| Formula | Symmetry | System | Functional | Remark | Result |
|---|---|---|---|---|---|
| gaseous GeH2(NMe2) | - | name: (dimethylamido)dihydridogermanium | binary-encounter-Bethe (BEB) theory on Hartree-Fock orbitals with an ωB97M-V threshold | not checked against measurements | maximum of the total ionization cross section σ_ion(E) for electron collisions 12.0 Å²; electron energy at the peak of the ionisation cross section 69 eV |
| bare GaN(10-10) | - | O atom (bonded to C, and to Ga of the surface) of intact adsorbed acetic acid, coverage 1.01 per nm² | r²SCAN ΔSCF on r²SCAN+rVV10 geometries | its lab check passed, but had no case like this; at best metastable, as a reacted form is lower | O 1s XPS peak position on a binding-energy scale zeroed at the adsorbate-free surface's vacuum level and calibrated with one measured line 535.19 eV |
| bare, unpassivated (-111) surface of the monoclinic polymorph of ZrO2 | - | C atom (bonded to 3 H and C; one of 2 alike) of intact adsorbed Ru(EtCp)2, coverage 0.75 × 10¹⁴ cm⁻² | PBEsol ΔSCF on r²SCAN+rVV10 geometries | its lab check passed, but had no case like this | C 1s XPS peak position on a binding-energy scale zeroed at the adsorbate-free surface's vacuum level and calibrated with one measured line 289.99 eV |
| Si | Fd-3m | cleavage through a sheet of Sn on Si sites in the (111) plane, 1.95 Sn per nm² or 1 per 4 primitive cells of the plane, neutral cell, cut between atomic planes 2.36 Å apart | DFT (r2SCAN) | - | cohesive stress at a rigid separation of 0.25 Å 16.3 GPa; cohesive stress at a rigid separation of 0.45 Å 20.6 GPa; cohesive stress at a rigid separation of 0.61 Å 21.3 GPa; cohesive stress at a rigid separation of 0.65 Å 21.2 GPa; cohesive stress at a rigid separation of 0.9 Å 19.7 GPa; cohesive stress at a rigid separation of 1.4 Å 13.3 GPa |
| amorphous In-Ga-Zn oxide (In:Ga:Zn = 4:1:1) | - | Ga atom (bonded to 4 O; to 5 O without the defect; 2.87 Å from the defect) at an O vacancy holding one H (charge +1; as H on metal; the missing O was bonded to 2 In and 1 Ga; nearest metals In at 2.0 Å, In at 2.2 Å, Ga at 2.9 Å, In at 3.3 Å and In at 3.9 Å) | LAK on r²SCAN geometries | such values missed their lab check; a learned potential made the glass; includes a lasting rearrangement of the glass | ⁷¹Ga quadrupole coupling C_Q (eQV_zz/h) -25.2 MHz |
| SiCl4 adsorbed on Si-terminated TiSi2(111) (Strukturbericht C54) | - | - | rev-vdW-DF2 | this method missed its lab check | ΔE_ads (negative for stable adsorption) -0.38 eV; energy of formation from HCl(g), SiH4(g) and H2(g) -3.54 eV |
| gaseous Mo(NtBu)2(NMe2)2 | - | name: bis(tert-butylimido)bis(dimethylamido)molybdenum | binary-encounter-Bethe (BEB) theory on Hartree-Fock orbitals with an ωB97M-V threshold | not checked against measurements; Hartree-Fock's electronic state may differ from DFT's | total electron ionization cross section at 50 eV 41.8 Å²; total electron ionization cross section at 70 eV 44.7 Å²; total electron ionization cross section at 100 eV 43.8 Å²; total electron ionization cross section at 200 eV 35.0 Å²; total electron ionization cross section at 500 eV 20.6 Å²; total electron ionization cross section at 1000 eV 12.5 Å² |
| Al3Ni2 | #164 | nickel-on-aluminum antisite defect (Ni_{Al}), Al (1a) site | r²SCAN + dilute-defect thermodynamics | not checked against measurements | low-temperature effective formation energy at exact stoichiometry 2.82 eV |
| NF3 + bare siloxane-terminated α-quartz SiO2(0001) system | - | undissociated, 0.70 molecules/nm² | rev-vdW-DF2//r²SCAN+rVV10 | not checked against measurements | binding energy to the surface (negative if bound) -0.14 eV |
| bond scission of adsorbed HCOOH that gives HCOO* and H* on ruthenium (0001) | - | - | optB88-vdW//rev-vdW-DF2 | not checked against measurements | energy change of the surface reaction, each species adsorbed on its own -1.06 eV |
| gas-phase reaction AuMe3(PMe3) + H2O → AuMe2(OH)(PMe3) + CH4 | - | - | PBE0-D3(BJ) | - | imaginary frequency of the transition state (absolute value) 672 cm⁻¹; r‡(O···H), breaking 1.485 Å; r‡(Au···C), breaking 2.456 Å; d(C-H) of the forming bond in the transition state 1.240 Å; d(Au-O) of the forming bond in the transition state 2.610 Å |
| amorphous InGaZnO4 of low density (5.24 g/cm³) | - | O atom (bonded to 1 In, 1 Ga and 2 Zn; to 1 In, 1 Ga and 1 Zn without the defect; 3.09 Å from the defect) at interstitial H (charge -1; as a hydroxyl; nearest metals Ga at 2.5 Å, In at 2.6 Å, Zn at 2.8 Å, In at 3.0 Å and In at 3.1 Å) | DFT (r2SCAN) | not checked against measurements; a learned potential made the glass; metals trap two of the electrons, and in HSE06 such forms are almost never as stable as charge +1; without the cell's charged background, about 0.2 eV higher per unit of positive charge; with the core hole its sign may differ | ΔEB(O 1s, initial state) with respect to the pristine-film O average 0.14 eV; change in the atom's initial-state O 1s binding energy on introducing the defect -0.03 eV |